Computed values

Task: estimate the r2SCAN+rVV10 result for initially bare monoclinic HfO2(-111), after replacing 6.9 O per nm² by 2 F each (1.31 nm² cell).
Answer: shift of the vacuum level from the unmodified surface (against the potential deep in the slab) 2.60 eV